{"formula": "W2MoS6", "sg": "Cm, no. 8", "case": "two-dimensional structure, 2L", "xc": "LDA", "remark": "doubtful", "ionization potential (IP) [eV]": 5.57}
{"formula": "Rb2MgCl2Br2(100)", "sg": "I4/mmm, no. 139", "case": "12.5 Å slab", "xc": "r2SCAN", "CBM depth below vacuum [eV]": 1.47}
{"formula": "Pt8CuAg", "sg": "P4/m, no. 83", "xc": "PBEsol", "D(E) averaged from about 0.4 eV below to about 0.4 eV above EF [states/eV per atom]": 1.123, "VRH shear modulus G [GPa]": 66.73, "Young's modulus (Voigt–Reuss–Hill average) [GPa]": 184.1, "highest Γ-point phonon frequency of the simulation cell [cm-1]": 196.8, "mixing enthalpy with respect to I4/m Pt4Cu and I4/m Pt4Ag [meV atom⁻¹]": -0.272, "Hill-averaged Poisson ratio": 0.380}
{"formula": "La2RhSn4(010)", "sg": "Amm2, no. 38", "case": "11.5 Å slab", "xc": "SevenNet-0 (machine-learned potential)", "E_surf [J/m^2]": 0.79}
{"formula": "ordered Rb0.6Li0.4I(010)", "sg": "Immm, no. 71", "case": "12.2 Å slab", "xc": "PET-OMAD-S (machine-learned potential)", "E_surf [J/m^2]": 0.10}
{"formula": "Mg2ZnO3", "sg": "Cmc2_1, no. 36", "xc": "r2SCAN", "cell volume per atom [Å³/atom]": 11.8}
{"formula": "LaGa2Ge2", "sg": "P-3m1, no. 164", "xc": "PBEsol", "D(E) averaged from about 0.4 eV below to about 0.4 eV above EF [states/eV per atom]": 0.354}
{"formula": "cubic SrTiO3", "case": "C_O center, 1 out of 24", "xc": "r2SCAN+rVV10", "substitution energy [eV]": 8.86}
{"formula": "WB4", "sg": "Immm, no. 71", "xc": "PBEsol", "D(E) averaged from about 0.4 eV below to about 0.4 eV above EF [states/eV per atom]": 0.095, "VRH shear modulus G [GPa]": 258.2, "Young's modulus (Voigt–Reuss–Hill average) [GPa]": 603.1, "highest Γ-point phonon frequency of the simulation cell [cm-1]": 894.6, "Hill-averaged Poisson ratio": 0.168, "isotropic aggregate VP [km/s]": 8.514}
{"formula": "CaZnGe", "sg": "P6_3/mmc, no. 194", "case": "Al_Zn center, 1 out of 8", "xc": "vdW-DF3-opt1", "D(E) averaged from about 0.4 eV below to about 0.4 eV above EF [states/eV per atom]": 0.319}
{"formula": "BiGaO3(001)", "sg": "Pcca, no. 54", "case": "19.8 Å slab", "xc": "HSE06", "average nearest-neighbor distance [Å]": 1.901, "slab thickness d between the centres of the outermost atoms [Å]": 17.76, "closest atom–atom distance [Å]": 1.736}
{"formula": "TaCoTe5", "sg": "Cmcm, no. 63", "case": "two-dimensional structure, 1L", "xc": "r2SCAN", "calculated band gap [eV]": 0.00}